Computed values

At the DFT-LDA level, Co2Pt in Fd-3m, no. 227 (up-up-down-down spin configuration) shows a theoretical band gap of 0.00 eV. According to DFT (r2SCAN), BiSc2SbSe6 in Cm, no. 8 (remark: doubtful: the k-points may have missed a band edge, or a crossing of bands) has a theoretical band gap of 1.25 eV. According to hybrid DFT (HSE06), Na2CdSiSeS3 in Cmc21 has a theoretical band gap of 3.27 eV. At the v2-sregTM level, IrMnLiO6 in P-31m, no. 162 shows a theoretical band gap of 0.00 eV. According to vdW-DF3-opt2, Pb2HfTiO6 in P4/mmm (P4/mmm order with 33% unlike pairs) has a theoretical band gap of 1.71 eV. At the hybrid DFT (HSE06) level, CdK2SiTe4 in I-42m, no. 121 (+1% equibiaxial strain in (110)) shows a theoretical band gap of 1.92 eV. At the r2SCAN0 level, ZnCdGeSe4 in I-4, no. 82 (-4.5% equibiaxial strain in (001)) shows a theoretical band gap of 2.68 eV. At the MS0 level, IrRu5 in Cmmm (at 12 GPa) shows a theoretical band gap of 0.00 eV. According to DFT-LDA, Ta2MoS5Se in Cm (+4.5% shear strain between [100] and [010]) has a theoretical band gap of 0.00 eV. At the optB86b-vdW level, CoCuCsS2 in I-4m2, no. 119 shows a theoretical band gap of 0.00 eV. At the hybrid DFT (HSE06) level, Zn2CdSTe2 in C222, no. 21 (+1% equibiaxial strain in (001)) shows a theoretical band gap of 0.66 eV. At the hybrid DFT (HSE06) level, CrTa2 in I4/mmm, no. 139 ([110] axis strained by +1%, remaining dimensions unchanged) shows a theoretical band gap of 0.00 eV.